YFeCrO<sub>5</sub> (yttrium iron chromium oxide) (P2<sub>1</sub>/c) by r2SCAN+U → K/μ 2.18, speed of sound (longitudinal) 7.50 km/s, transverse sound velocity 4.00 km/s, Debye sound velocity v<sub>D</sub> 4.46 km/s, T<sub>Debye</sub> 595 K, glass limit of κ<sub>lat</sub> 1.7 W m⁻¹ K⁻¹
Ba<sub>8</sub>PtGa<sub>2</sub> intermetallic (C2/m) by r2SCAN+rVV10 (remark: metallic, and in good metals electrons carry most of the heat) → K/μ 2.10, speed of sound (longitudinal) 2.11 km/s, transverse sound velocity 1.14 km/s, Debye sound velocity v<sub>D</sub> 1.27 km/s, T<sub>Debye</sub> 104 K, glass limit of κ<sub>lat</sub> 0.18 W m⁻¹ K⁻¹
Na3MnH8 (I-42m) by r2SCAN meta-GGA → K/μ 1.71, speed of sound (longitudinal) 5.78 km/s, transverse sound velocity 3.31 km/s, Debye sound velocity v<sub>D</sub> 3.68 km/s, T<sub>Debye</sub> 531 K, glass limit of κ<sub>lat</sub> 1.6 W m⁻¹ K⁻¹
La<sub>3</sub>Ag<sub>2</sub>N (lanthanum silver nitride) (Cmmm) by r2SCAN meta-GGA (remark: metallic, and in good metals electrons carry most of the heat) → K/μ 2.52, speed of sound (longitudinal) 3.78 km/s, transverse sound velocity 1.93 km/s, Debye sound velocity v<sub>D</sub> 2.16 km/s, T<sub>Debye</sub> 222 K, glass limit of κ<sub>lat</sub> 0.50 W m⁻¹ K⁻¹
Ca3Cu2Sn2P4 (P-3m1) by r2SCAN+rVV10 → K/μ 1.43, speed of sound (longitudinal) 4.82 km/s, transverse sound velocity 2.90 km/s, Debye sound velocity v<sub>D</sub> 3.21 km/s, T<sub>Debye</sub> 343 K, glass limit of κ<sub>lat</sub> 0.76 W m⁻¹ K⁻¹
Rh<sub>2</sub>PdZn<sub>3</sub> intermetallic (Cmmm) by r2SCAN meta-GGA (remark: metallic, and in good metals electrons carry most of the heat) → K/μ 2.44, speed of sound (longitudinal) 5.22 km/s, transverse sound velocity 2.69 km/s, Debye sound velocity v<sub>D</sub> 3.01 km/s, T<sub>Debye</sub> 377 K, glass limit of κ<sub>lat</sub> 1.0 W m⁻¹ K⁻¹
C<sub>8</sub>H<sub>18</sub>N<sub>10</sub>S<sub>2</sub> (P-1) by r2SCAN+rVV10 → K/μ 2.97, speed of sound (longitudinal) 3.98 km/s, transverse sound velocity 1.92 km/s, Debye sound velocity v<sub>D</sub> 2.16 km/s, T<sub>Debye</sub> 309 K, glass limit of κ<sub>lat</sub> 1.0 W m⁻¹ K⁻¹
Se4 Si1 Sr2 (Ama2) by r2SCAN+rVV10 → K/μ 1.90, speed of sound (longitudinal) 3.69 km/s, transverse sound velocity 2.05 km/s, Debye sound velocity v<sub>D</sub> 2.29 km/s, T<sub>Debye</sub> 224 K, glass limit of κ<sub>lat</sub> 0.47 W m⁻¹ K⁻¹